| formula | space group | case | method | remark | result |
|---|---|---|---|---|---|
| LiPdH | P4/mmm | face: (0 0 1) | r²SCAN+rVV10 | with most of the surface rearranged | average surface energy γ_avg of the Wulff particle 0.93 J/m2; Wulff area fraction of the main facet family 51 %; degree of flatness of the equilibrium particle shape 1; equilibrium crystal shape (ECS) elongation 1.16; sphericity of the equilibrium crystal shape 0.96; 5 nm particle formation energy -0.314 eV per atom |
| TlCuO2 | R-3m | - | r2SCAN meta-GGA | - | compression modulus 107 GPa |
| CuBe4O5 | P4_2/mmc | - | r²SCAN+U | - | modulus of rigidity 101 GPa; elastic modulus (E) 261 GPa |
| Cd3Zn7Al4Se15 | P1 | neutral point defect Vac_Cd | r²SCANh | - | change in total cell magnetization due to one vacancy 0.00 μ_B |
| MnRh2ZnSb | P3m1 | - | r2SCAN meta-GGA | - | mean atomic volume 16.6 Å³/atom |
| Ti2CuZnGe2 | Pmn2_1 | - | r2SCAN meta-GGA | - | compression modulus 135 GPa |
| ordered WSe1.5S0.5 | Cm | (001) face | r2SCAN meta-GGA | - | specific surface energy 0.04 J/m2 |
| Ba3SrTe2Se2 | R-3m | - | r²SCAN+rVV10 | - | ΔH_f -2.23 eV per atom |
| PtCuBe2 | Fm-3m | temperature: 1600 | PET-MAD, by classical dynamics at 300 K | - | linear thermal expansion coefficient at 300 K from molecular dynamics with a universal interatomic potential 16.2 ×10⁻⁶ K⁻¹ |
| BaPtSn | P2_13 | - | r2SCAN meta-GGA | - | modulus of rigidity 18 GPa; elastic modulus (E) 48 GPa |
| CaHfW2N6 | C2/c | - | HSE06 hybrid DFT | - | ΔH_f -0.91 eV per atom |
| Cs3VMo2(SO4)6 | P-3 | gap: HSE06, wavelength: 589, thickness: 500 | r²SCAN+U with independent particles and HSE06's gap, at 589 nm | - | refractive index n at 589 nm (below the direct band gap) 1.70; birefringence Δn at 589 nm for a photon energy below the direct gap 0.005 |
| ZnBe4O5 | Cmc21 | - | r2SCAN meta-GGA | - | ΔH_f -2.67 eV per atom |
| Cu6PtO8 | Immm | (011) face, slab: large | r2SCAN meta-GGA | - | H2O adsorption energy (r2SCAN) -1.25 eV; NH3 adsorption energy (r2SCAN) -1.82 eV; r2SCAN adsorption energy difference (H2O minus NH3) 0.57 eV |
| Hf4SbN4Te | P-3m1 | - | r2SCAN meta-GGA | - | compression modulus 148 GPa |
| CaAl2ThO6 | P2_1/m | - | r2SCAN meta-GGA | - | self-trapping energy E_ST of a hole 0.43 eV; separation between the STH level and the top of the valence band 1.38 eV |